First-principles data

When RuNi2Co3 (P3m1) is calculated with PBE, the electronic DOS in a window of about ±0.2 eV centered on the Fermi energy is 1.161 states/eV per atom, the spin polarisation in the vicinity of the Fermi level is -43.90 % and the maximum spin magnetic moment on a single atom is 1.710 μ_B. When In2GaSb3 (P3m1) is calculated with LDA, the electronic DOS in a window of about ±0.2 eV centered on the Fermi energy is 0.048 states/eV per atom.